According to DFT-PBEsol, the Sb(As) defect (site 3 of 4) in In2Al5P3As4 (No. 160) (1/12 substitution) (remark: doubtful: it relaxed to a cell whose proportions differ from the given one's by over 8%) has a substitution energy of 0.69 eV.

According to MACE-MPA-0 (machine-learned potential), the Au(Ag) defect in AgInGa2 (No. 123) (1/8 substitution) has a substitution energy of -0.36 eV.

According to DFT (LDA), Ag substituting for Cu in Pd2Cu (I4/mmm) (1 in 9) (remark: doubtful: it includes the strain energy of another functional's geometry) has a substitution energy of 0.48 eV.

At the DFT-r2SCAN level, the Zr(Ti) defect (7-fold site) in Ti5Se4 (No. 87) (1/15 substitution) shows a substitution energy of -0.01 eV.